Calculated properties

- silicon vacancy near the interface of HfO2/SiO2 on Si0.5Ge0.5(001) coherently strained to Si, 7.4 Å into the Si0.5Ge0.5 from interface 1, the upper (001) face of Si0.5Ge0.5 against SiO2, at a site bonded to 4 Si: HSE06 hybrid DFT (remark: one site in one model; one charge is only metastable; the defect moves or rebonds away from this site; a nearby site is lower; a lower state of another sort isn't counted; its rebonding leaves an atom further out short of a bond; not converged with the cell's size; this method missed its lab check; includes rebonding) vertical CTL from q = +1 to q = 0 with respect to the Si0.5Ge0.5 VBM 0.07 eV, offset ΔQ of the potential energy minima in the configuration coordinate diagram, +1/0 25.4 amu^½ Å